(112̄0) SnPb₂S₂Se surface [P3̄m1, No. 164], 8.4 Å slab / DFT-HSE06 / ionization energy 4.80 eV
Pb3O4 [P42/mbc], Cu substituting for Pb (3-fold site), 1 in 12 / CAM-B3LYP / computed widest gap near the Fermi level 5.269 eV / computed gap between filled and empty levels 5.269 eV / net spin moment of the cell 1 μB / largest spin moment on one atom 0.719 μB; vs experimental value: undoped Pb3O4 (red lead, P42/mbc): band gap = 2.14 eV